NaLiTi2Ir2Sn2 in P-4m2 / LDA / computed band gap: 0.91 eV
La3AuGa3Ge2 in P-62m, no. 189, (10-10) facet, 18.9-Å-thick slab / r²SCAN / surface energy: 0.76 J/m2